r²SCAN predicts that Ti at the Cr position in PdCr₂Te₄ (I4₁/amd, tetragonal) (1 in 8) has an energy of substitution of -1.0 eV.
r²SCAN+SOC gives Pb at the Ga position (3-fold site) in Ba₂Sr₃InGa₅ (P6̄m2, hexagonal) (1 in 20) an energy of substitution of 0.0 eV.
HSE06 predicts that Se substituting for P (site 2 of 2) in In5P3As2 (C2/m) (1 in 9) has an energy of substitution of -1.4 eV.
LDA predicts that Ti substituting for Zr in ZrCuGe (Pnma) (1 in 8) (remark: doubtful: it includes the strain energy of another functional's geometry) has an energy of substitution of 0.6 eV.
MACE-MPA-0 (machine-learned potential) gives Ni substituting for Co in Co8PdS8 (I4/mmm) (1 in 16) an energy of substitution of 0.2 eV.
GGA-PBEsol gives Al at the Zn position (next to 8 Sc and 6 Zn) in Sc₅FeZn₄ (P4/mmm, tetragonal) (1 in 16) an energy of substitution of -0.2 eV.
GGA-PBEsol predicts that Ga at the Si position in ordered Ge₀.₇₅Si₀.₂₅C (Pm, monoclinic) (1 in 4) has an energy of substitution of 0.0 eV.
r²SCAN+SOC gives Cd at the In position (site 2 of 2) in Y₃Sc₂In₂N₇ (Imm2, orthorhombic) (1 in 4) (remark: doubtful: it includes the strain energy of another functional's geometry) an energy of substitution of 2.0 eV.
r²SCAN gives Cd at the Zn position in ScAg₂ZnF₇ (Imm2, orthorhombic) (1 in 4) an energy of substitution of 0.7 eV.
HSE06 gives Ag substituting for Zn in ZnInGa3 (P1) (1 in 5) (remark: doubtful: it includes the strain energy of another functional's geometry) an energy of substitution of -0.1 eV.
GGA-PBEsol gives Si at the P position in LaH₆P₃O₁₂ (P3, trigonal) (1 in 9) (remark: doubtful: the cell isn't fully relaxed) an energy of substitution of 1.0 eV.
GAM gives Pb at the Ga position (site 1 of 5) in ordered In₀.₃₇₅Ga₀.₆₂₅Sb (P3m1, trigonal) (1 in 15) (remark: doubtful) an energy of substitution of 0.8 eV.